DFT results

We ran PET-MAD-S 1.6 (machine-learned potential) on an As-on-Ge substitution (As_Ge) in ordered Ge0.25Si0.75 in R-3 (1/8 substitution) and found that its energy of substitution is -0.10 eV.
We ran DFT (r2SCAN) on In5Al2GaTe8 in C2 and found that its density ρ is 5.538 g/cm^3, its mean nearest-neighbor separation is 2.773 Å, its cell parameter a is 12.09 Å, its b is 7.032 Å, its c lattice constant is 12.12 Å and its conventional unit cell angle β is 90.01 deg.
We ran PET-OMAD-S (machine-learned potential) on L12 Pd3Au and found that its mean atomic volume is 15.1 Å3/atom.
We ran DFT-PBE on Sc4AlN5 in Immm (remark: doubtful: the gap is so narrow that the bands may be inverted) and found that its hole conductivity effective mass (directional harmonic mean) is 0.325 m₀.
When Sb substituting for Si in HfPdSi in Pnma (1 in 8) is calculated with PET-OMAD-S+D3(BJ) (machine-learned potential), the energy of substitution is 1.31 eV.
When a 2D form of SnPtS4 is calculated with DFT-PBEsol, the cell parameter a is 3.593 Å, the b is 6.206 Å, the mean nearest-neighbor separation is 2.411 Å, the distance between the outermost atomic planes is 2.797 Å and the avg. distance from Pt to its 6 NNs is 2.384 Å.
When SnGe3S6Se2 in P1 is calculated with r²SCAN+D3(BJ), the alloy formation enthalpy from the C2 parent compounds Sn2S3Se and Ge2S3Se is 0.592 meV/atom.
We ran DFT (LDA) on a neutral Te antisite on the Se site (Te_Se) in Pb3CdSe2Te2 in R-3m (32-atom simulation cell, with respect to the elemental phases) and found that its defect formation energy is 0.39 eV.
When ω-tungsten diboride is calculated with PW91, the DOS near E_F (about ±0.4 eV) is 0.282 states/eV per atom.
We ran PW91 on HfTiV2O8 in Pm and found that its DOS near E_F (about ±0.4 eV) is 0.210 states/eV per atom, its near-E_F spin polarization is 76.81 % and its largest local spin magnetic moment μ_spin is 0.988 μ_B.
We ran DFT (r2SCAN) on a neutral Ga vacancy (V_Ga) (site 1 of 3) in ordered Ga0.5Al0.5N in Cm (24-atom host supercell) and found that its net μ_spin per cell is 3 μ_B and its largest local spin magnetic moment μ_spin is 0.549 μ_B.
We ran DFT-PBE on ordered W0.5Mo0.5N in P3m1 and found that its DOS near E_F (about ±0.4 eV) is 0.654 states/eV per atom.